Computed values

Q: What does r²SCAN give for monoclinic Ba(N₃)Cl in P2₁/m?
A: The highest phonon frequency is 2208 cm-1, the highest longitudinal phonon frequency at gamma is 2208 cm-1, the mean phonon frequency is 427 cm-1, the Debye temperature of the mean phonon frequency is 820 K, the widest phonon gap is 743 cm-1 and the zero point energy is 79.5 meV/atom.

Q: What does r²SCAN give for monoclinic InGa₃O₆ in Cm?
A: The percent change of axes for 1 percent of volume (a) is 0.43, the percent change of axes for 1 percent of volume (b) is 0.28 and the percent change of axes for 1 percent of volume (c) is 0.50.

Q: What does r2SCAN with spin–orbit coupling give for 2H-MoSe2 in P63/mmc (remark: The undoped crystal's own electrons and holes change the coefficient by 10 μV/K or more up to 10¹⁸ per cm³ at 900 K, and the second set's often at heavier doping and lower temperature too. Those values hang on the gap, and on giving electrons and holes the same relaxation time. r2SCAN usually makes a gap too narrow. HSE06 gives these bands a gap of 1.37 eV)?
A: The undoped Seebeck coefficient (a, 600 K) is -137 μV/K, the undoped Seebeck coefficient (a, 900 K) is -66 μV/K, the undoped Seebeck coefficient (c, 600 K) is -310 μV/K and the undoped Seebeck coefficient (c, 900 K) is -210 μV/K.

Q: What does r2SCAN+rVV10 give for Tl3PS4 in Pnma (at 300 K)?
A: The median free path (heat carriers) is 6.9 nm, the median speed (heat carriers) is 0.98 km/s and the median lifetime (heat carriers) is 6.8 ps.